Calculated properties

Q: What does DFT (r2SCAN) give for Ir on N's site in Ti2N (P42/mnm) (remark: not checked against measurements)?
A: The solution energy (against bulk Ir and N2) is 6.77 eV.